DFT results

compound, case, functional, remark, result
"SiO₂(101) (α-cristobalite, 4.9 single silanols/nm²)", "band of the torsion of OH bonded to Si (one mode per cell) at the reacting site before the step O-HfCl3* + MeNH2 → O-HfCl2(NHMe)* + HCl (earlier: HfCl4 binds at O-H and loses Cl as HCl), 1.6 nm² cell", r²SCAN+rVV10, not checked against measurements, surface-normal component of the infrared intensity per cell 3.4 km/mol
OH-terminated α-Al₂O₃(0001) with 15.3 bridging OH nm⁻², "band of the C-C stretch of CH bonded to two C and Ru (one mode per cell) at the reacting site after the step O-H* + RuCp2 → O-Ru(C5H5)* + CpH, 1.4 nm² cell", GGA-PBEsol, "not checked against measurements; the product may have lower forms; rough, from few k-points", in-plane infrared intensity I_x + I_y per cell 7.9 km/mol
hydroxylated m-HfO₂(1̄11) (2.3 terminal OH and 2.3 μ-OH per nm²), "band of the skeletal bend at C bonded to Mo and O (mixed with the skeletal bend at Mo bonded to five C and O; skeletal bend at O bonded to C and Hf; the 4th highest in wavenumber of 4 such; one mode per cell) at the reacting site after the step Mo(CO)6 → Mo(CO)5* + CO, 1.3 nm² cell", r²SCAN+rVV10, not checked against measurements; the product may have lower forms, surface-normal component of the infrared intensity per cell 0.1 km/mol
"ZB ZnS(110) at a coverage of 1 H₂S per top-layer Zn (2/3 as H₂S*, 1/3 as SH* + H*)", "band of the wag of SH2 bonded to Zn (the lower in wavenumber of 2 such; one mode per cell) at the reacting site before the step S-H* + MoO2Cl2 → S-MoO2Cl* + HCl, 1.2 nm² cell", GGA-PBEsol, "not checked against measurements; rough, from few k-points", in-plane infrared intensity I_x + I_y per cell 3.2 km/mol
adsorbate-free Pt(111), "band of the Pt-O stretch of O bonded to Mo and Pt (mixed with the skeletal bend at Mo bonded to Cl, two O and three Pt; one mode per cell) at the reacting site after the step MoO2Cl2 → MoO2Cl* + Cl*, 1.1 nm² cell", GGA-PBEsol, not checked against measurements; the product may have lower forms, surface-normal component of the infrared intensity per cell 6.2 km/mol
β-Si₃N₄(0001) surface terminated with 6.0 NH₂ and 6.0 NH per nm², "band of the bend of NH bonded to two Si (mixed with the torsion of NH2 bonded to Si; the 3rd highest in wavenumber of 3 such; one mode per cell) at the reacting site before the step N-HfCl3* + NH3 → N-HfCl2(NH2)* + HCl (earlier: HfCl4 binds at N-H and loses Cl as HCl), 1.5 nm² cell", GGA-PBEsol, not checked against measurements, surface-normal component of the infrared intensity per cell 0.0 km/mol
amorphous InGaZnO₄ slab bearing 6.9 OH per square nanometer of surface, "band of the skeletal bend at Si bonded to four O (mixed with the skeletal bend at O bonded to C and Si; rock of CH3 bonded to C; the higher in wavenumber of 2 such; one mode per cell) at the reacting site after the step O-H* + Si(OEt)4 → O-Si(OEt)3* + EtOH, 1.2 nm² cell", r²SCAN+rVV10, "not checked against measurements; one small patch, and a learned potential made the glass; the product may have lower forms", surface-normal component of the infrared intensity per cell 0.1 km/mol
clean Si(001)-2×1, "band of the bend of SiH bonded to three Si (2 modes per cell) at the reacting site after the step SiHCl3(g) → SiCl3* + H* (at the two atoms of one dimer (bare Si and bare Si)), 2.4 nm² cell", r²SCAN+rVV10, not checked against measurements; the product may have lower forms, surface-normal component of the infrared intensity per cell 2.1 km/mol
bare Ru(0001), "band of the umbrella of CH3 bonded to O (one mode per cell) at the reacting site before the step OMe* + H* → MeOH (earlier: MeOH dissociates at a bond to H), 1.0 nm² cell", rev-vdW-DF2, not checked against measurements, surface-normal component of the infrared intensity per cell 0.4 km/mol
bare Mo(110), "band of the twist of CH2 bonded to C and three Mo (mixed with the antisymmetric deformation of CH3 bonded to C; rock of CH3 bonded to C; one mode per cell) at the reacting site after the step ZnEt2 → ZnEt* + Et*, 1.1 nm² cell", GGA-PBEsol, not checked against measurements; the product may have lower forms, surface-normal component of the infrared intensity per cell 0.0 km/mol
adsorbate-free Au(111), "band of the antisymmetric C-H stretch of CH3 bonded to Si (6 modes per cell) at the reacting site after the step SiMe3(NMe2) → SiMe3* + NMe2*, 1.2 nm² cell", GGA-PBEsol, not checked against measurements; the real surface's full reconstruction is left out; the product may have lower forms, surface-normal component of the infrared intensity per cell 9.4 km/mol
hydroxylated monoclinic ZrO₂(1̄11) (bridging OH density 4.5 nm⁻²), "band of the bend of OH bonded to Hf and two Zr (the higher in wavenumber of 2 such; one mode per cell) at the reacting site before the step O-HfCl3* + H2O → O-HfCl2(OH)* + HCl (earlier: HfCl4 binds at O-H and loses Cl as HCl), 1.3 nm² cell", GGA-PBEsol, not checked against measurements, surface-normal component of the infrared intensity per cell 37 km/mol